Relaxed structures from a DFT study of a free-standing (110) film of 6 cation layers cut from tetragonal (P42/nmc) Hf0.5Zr0.5O2; indexed on a 3.6 × 3.6 × 5.2 Å cell, Hf and Zr in alternate planes, with 1 × (O replaced by NH) on each face per 26 Å² cell

They can include metastable forms, forms that only their symmetry keeps from distorting, and reference structures, such as a clean host or a free molecule. Many lattices were held, and may come from another functional. Learned potentials proposed many of the starting structures, and made any amorphous part.

A film (2 H, 6 Hf, 2 N, 22 O and 6 Zr atoms), relaxed in r2SCAN+rVV10:
38
Lattice="5.0625 0 0 0 5.1806 0 0 0 31.3" pbc="T T F"
H 3.948 3.829 6.978
N 3.955 3.766 7.995
O 1.351 1.081 8.333
Hf 0.071 2.468 9.102
Zr 2.652 5.024 9.208
O 1.56 3.467 9.958
O 3.986 1.163 10.163
O 4.018 3.712 10.597
O 1.615 0.768 11.064
Hf 2.694 2.497 11.606
Zr 0.019 4.989 11.872
O 0.975 3.13 12.498
O 3.779 1.245 12.891
O 3.561 3.81 13.13
O 0.883 0.311 13.691
Hf 0.06 2.379 14.167
Zr 2.737 0.011 14.491
O 1.895 2.091 14.995
O 4.37 3.727 15.592
O 4.109 1.177 15.712
O 1.84 4.399 16.145
Hf 2.887 2.647 16.742
Zr 0.139 5.139 17.075
O 1.528 1.431 17.637
O 3.679 4.09 18.1
O 4.001 1.548 18.399
O 1.036 4.276 18.784
Zr 2.483 0.463 19.378
Hf 4.765 3.034 19.71
O 1.21 1.74 20.289
O 3.338 4.199 20.655
O 3.637 1.61 21.133
O 0.711 4.004 21.416
Hf 2.138 2.752 22.059
Zr 4.6 0.16 22.274
O 0.951 1.433 22.996
N 3.301 4.045 23.305
H 3.235 4.013 24.322
